{"formula": "maricite-type sodium nickel phosphate", "case": "element: Na", "xc": "r²SCAN", "average Na binding energy [eV atom⁻¹]": 4.08, "average voltage for full Na extraction [V]": 4.08, "Na-induced volumetric strain with respect to the empty framework [%]": 21.4, "energy of the fully Na-extracted structure relative to competing phases [meV per atom]": 54, "energy per unit mass of cathode active material vs. Na [Wh/kg]": 619}
{"formula": "monoclinic sodium nickelate", "case": "element: Na", "xc": "r²SCAN", "average Na binding energy [eV atom⁻¹]": 2.96, "average voltage for full Na extraction [V]": 2.96, "Na-induced volumetric strain with respect to the empty framework [%]": 26.9, "energy of the fully Na-extracted structure relative to competing phases [meV per atom]": 11, "energy per unit mass of cathode active material vs. Na [Wh/kg]": 697}
{"formula": "NaSe2V", "sg": "R-3m, No. 166", "case": "element: Na", "xc": "r²SCAN+rVV10", "average Na binding energy [eV atom⁻¹]": 2.07, "average voltage for full Na extraction [V]": 2.07, "Na-induced volumetric strain with respect to the empty framework [%]": 30.9, "energy of the fully Na-extracted structure relative to competing phases [meV per atom]": 15, "average Na binding energy [eV]": 2.07}
{"formula": "NaTi2VO6", "sg": "C2/m", "case": "element: Na", "xc": "r²SCAN+U", "average Na binding energy [eV atom⁻¹]": 2.26, "average voltage for full Na extraction [V]": 2.26, "Na-induced volumetric strain with respect to the empty framework [%]": 2.5, "energy of the fully Na-extracted structure relative to competing phases [meV per atom]": 42, "maximum strain on full Na extraction [%]": 1.2}